Simulation summary

1. NH2 adsorbed on β-Si3N4(0001) with 6.0 Si-H and 6.0 NH per nm², coverage 0.67 per nm², intact: HSE06-D3//r²SCAN+rVV10 (remark: not checked against measurements; at best metastable, as a reacted form is lower in r2SCAN+rVV10) adsorption energy (negative if bound) -0.31 eV
2. AlEt3 adsorbed on a free monolayer of WS2, coverage 0.72 per nm², intact: HSE06-D3//r²SCAN+rVV10 (remark: not checked against measurements; counts from the monomer, though the vapour can be largely dimers) adsorption energy (negative if bound) -1.11 eV
3. CH₃ adsorbed on Si-terminated PtSi(011) (axes b < a < c) with 5.1 F per nm² adsorbed beforehand, 1.58 nm² cell: r²SCAN+rVV10//rev-vdW-DF2 (remark: the same calculation in rev-vdW-DF2 missed its lab check on clean surfaces; the surface itself rearranges; the layer rearranges into a higher form than its reference, and a lower one may exist) adsorption energy (negative if bound) -2.07 eV, change in adsorption energy from the clean surface (positive if weaker) 1.01 eV
4. atomic N adsorbed on GaAs(110), with one OH on each top Ga and one H on each top As, coverage 0.74 per nm²: HSE06-D3//r²SCAN+rVV10 (remark: not checked against measurements; the surface is metastable, as it has a lower form; at best metastable, as a reacted form is lower in r2SCAN+rVV10; a bond of the surface opens) adsorption energy (negative if bound) -3.01 eV, adsorption energy (against half a free N2 molecule) 1.90 eV